We ran r2SCAN+U on monoclinic AlMoO3 in P21/m and found that its shear modulus is 62.3 GPa, its modulus of elasticity in tension is 160 GPa, its Poisson's ratio is 0.29, its mass density is 4.76 g/cm³, its bulk modulus B is 114 GPa and its universal elastic anisotropy index is 1.2.